## Ti6Rh2MnCo3 (space group I4mm)
DFT (PBEsol) results
energy relative to the composition-weighted average of Ti3RhCo2 and Ti3RhMn2 in their P4/mmm forms: -13.28 meV/atom
νH: 0.356
isotropic aggregate VP: 5.993 km/s
polycrystalline transverse sound velocity: 2.831 km/s
θD^el: 400.9 K